{"compound": "Re_2 on single-layer WSe2", "system": "lowest-energy structure found, unreacted with the surface", "method": "HSE06+D3(BJ)//r2SCAN+rVV10", "remark": "the same calculation in r2SCAN+rVV10 missed its lab check; rests on an intact structure that is metastable against reacting with the surface", "binding energy per atom against isolated adatoms (positive if bound) [eV]": 1.68, "energy to detach one atom as an isolated adatom [eV]": 3.36, "binding energy per atom against free atoms (positive if bound) [eV]": 2.46}